{"formula": "m-HfO2", "case": "Ti at the Hf position adjacent to C at the O position, charge -1, spin 1/2, on the O site with 4 Hf at a mean 2.20 Å, about C1 symmetry, nucleus: O with 3 Hf at 2.09 to 2.22 Å and 1 Ti at 2.36 Å, 2.64 Å from the atom with the most spin", "xc": "hybrid DFT (HSE06)", "remark": "this charge is never the stable one", "net p spin on the atom (in its PAW sphere) [electrons]": 0.018}